| Crystal | Space group | System | measured | Functional | Remark | VBM depth below vacuum [eV] |
|---|---|---|---|---|---|---|
| half-Heusler TmNiBi | - | (100)-oriented surface, terminated by Ni over TmBi, from the bulk band edges | - | r2SCAN meta-GGA | 4f levels left out | 3.65 |
| Ba₂CaSi₄B₂O₁₄ | I4̄2m | (101)-oriented surface, terminated by SiO over O, from the bulk band edges | - | HSE06 hybrid DFT | - | 7.02 |
| Ag2CuFeF7 | C2/c | (11-1) surface, ending in F over F and F, from the bulk band edges | - | r2SCAN+U | - | 7.28 |
| strontium cobalt rhodium oxide (Sr₂CoRhO₅) | Cmc2₁ | (010)-oriented surface, terminated by a half layer of O over Co, from the bulk band edges | - | r2SCAN+U | - | 4.65 |
| palladium gold fluoride (PdAu₂F₈) | P2₁/c | (101̄)-oriented surface, terminated by F over AuF₂ (out of AuF₃), F (out of AuF₃) and Pd, from the bulk band edges | - | HSE06 hybrid DFT | - | 9.30 |
| SnGeTe2 | R-3m | (0001) surface, ending in half a plane of Ge over Te, from the bulk band edges | - | HSE06 hybrid DFT | - | 4.25 |
| potassium tetrabromopalladate(II) (K₂PdBr₄) | P4/mmm | (110)-oriented surface, terminated by a half layer of K over Br, from the bulk band edges | - | r2SCAN+rVV10 | - | 4.87 |
| C12H12BN8Tl | P-1 | (100) surface, ending in Tl over H, from the bulk band edges | - | r2SCAN+rVV10 | - | 5.76 |
| magnesium indium tin arsenide (MgIn₂SnAs₄) | I4̄2m | (110)-oriented surface, terminated by In₂As₂ over MgSnAs₂, from the bulk band edges | - | HSE06 hybrid DFT | - | 5.48 |
| CuAu-ordered In₀.₅Al₀.₅As | P4̄m2 | (100)-oriented surface, terminated by InAs over AlAs, from the bulk band edges | - | HSE06 hybrid DFT | - | 5.36 |
| CuAu-ordered Ga₀.₅Al₀.₅As | - | (112)-oriented surface, terminated by GaAlAs₂ over GaAlAs₂, from the bulk band edges | - | r2SCAN meta-GGA | - | 5.38 |
| Y3CuSnS7 | P63 | (11-20) surface, ending in Y over Y and 2 S, from the bulk band edges | - | HSE06 hybrid DFT | - | 4.79 |
| Ca2Hf7O16 | R-3 | (01-12) surface, ending in O over O, O, Hf and Ca, from the bulk band edges | - | HSE06 hybrid DFT | - | 7.91 |
| silver indium chromium selenide (AgInCr₄Se₈) | F4̄3m | (110)-oriented surface, terminated by Cr over 2 Se, from the bulk band edges | - | HSE06 hybrid DFT | - | 5.55 |
| strontium platinum sulfide (SrPt₂S₄) | P2₁/m | (100)-oriented surface, terminated by Sr over 2 S, from the bulk band edges | - | HSE06 hybrid DFT | - | 5.51 |
| Ca(OH)Cl | P63mc | (10-10) surface, ending in half a plane of O2H2 over CaCl, from the bulk band edges | - | r2SCAN meta-GGA | - | 7.73 |
| zircon-type tantalum borate | - | (110)-oriented surface, terminated by 2 O over TaB, from the bulk band edges | - | r2SCAN meta-GGA | - | 8.58 |
| 15R-zinc sulfide | - | (011̄2)-oriented surface, terminated by a half layer of S over Zn, S, Zn and S, from the bulk band edges | ZnS (phase not stated): ionisation energy 7.5 eV (photothreshold) | HSE06 hybrid DFT | - | 6.97 |
| strontium tantalum oxide (SrTa₄O₁₁) | P6₃22 | (101̄2)-oriented surface, terminated by O over Ta₂O, O and 5 O, from the bulk band edges | - | HSE06 hybrid DFT | - | 7.88 |
| gadolinium aluminate perovskite | Pnma | (001)-oriented surface, terminated by 2 O over O, from the bulk band edges | - | r2SCAN meta-GGA | - | 6.75 |
| titanium iron nickel antimonide (Ti₂FeNiSb₂) | R3m | (0001)-oriented surface, terminated by Sb over Ni, from the bulk band edges | - | r2SCAN meta-GGA | - | 5.15 |
| MoO3 | Pc | (10-1) surface, ending in half a plane of O over O, from the bulk band edges | MoO3 (Pnma): ionisation energy 9.5 eV | HSE06 hybrid DFT | - | 9.18 |
| ordered Ge₀.₁₂₅Si₀.₈₇₅ | P4̄3m | (111)-oriented surface, terminated by GeSi₃ over 4 Si, from the bulk band edges | - | r2SCAN meta-GGA | - | 4.95 |
| Cu2MgSiSe2S2 | Fmm2 | (113) surface, ending in Se over Si, from the bulk band edges | - | HSE06 hybrid DFT | - | 5.95 |